Calculated properties

Crystal  System  Method  Remark  Isotropic part of the zinc-67 hyperfine coupling [MHz]  ⁶⁷Zn anisotropic hyperfine constant b (A∥ = a + 2b) [MHz]
B4 zinc(II) oxide  N–Li complex ($\mathrm{N_{O}}$–$\mathrm{Li_{i}}$), charge +1, spin 1/2, about Cs symmetry, nucleus: Zn with 3 O at 1.93 to 1.94 Å and 1 N at 2.18 Å, 2.18 Å from the atom with the most spin  DD-PBE0 on HSE06 geometries  the isotropic part lacks core polarization  -14.2  9.17